First-principles data

Formula  Symmetry  Case  Functional  CBM depth below vacuum [eV]
(010) orthorhombic ordered Ge0.5Si0.5O2 surface  #65  film thickness 12.3 Å  HSE06@PBE  5.07
α-PbO2-type GeO2  Pbcn  (010) surface, 10.8 Å film  PBE0@PBE  5.87